Simulation summary

Compound	Case	Method	Remark	q(E_F = E_VBM), Si0.75Ge0.25 [e]	Lowest-energy charge state with the Fermi level at the Si0.75Ge0.25 CBM [e]
interstitial H atom close to the interface of HfO2/SiO2 with Si0.75Ge0.25(001) pseudomorphically strained to Si	1.0 Å into the Si0.75Ge0.25 from interface 1, the upper (001) face of Si0.75Ge0.25 against SiO2, bonded to 2 Si at charge +1, bonded to 1 Si at charge -1	HISS	one site in one model; shallow levels aren't counted; probably a metastable form; its depth differs with its charge	1	-1
V_Si near the interface of Si0.75Ge0.25 grown pseudomorphically on Si(001)	site with 4 bonded Si neighbours, 3.4 Å into Si from interface 1	r2SCAN meta-GGA	one site in one model; shallow levels aren't counted; a nearby site is lower; a lower state of another sort isn't counted	0.00	-2
threefold-coordinated Ge atom bonded to three Si atoms near the interface of strain-relaxed Si0.75Ge0.25(001) with SiO2	distance from interface 2 into the Si0.75Ge0.25: 0.6 Å	HISS	one site in one model; shallow levels aren't counted	0.00	-1